DFT results

* adsorbate-free W (110) facet, surface W atom (bonded to H and 10 W; level with the adsorbate-free surface's top heavy atom) beside intact adsorbed SiMe3(NEt2), coverage 0.88 per nm²: PBEsol ΔSCF on r2SCAN+rVV10 geometries (remark: its lab check passed, but had no case like this) W 4f7/2 core-level binding energy relative to E_F (calibrated against one experimental peak) 31.17 eV, W 4f7/2 BE shift from the substrate signal -0.22 eV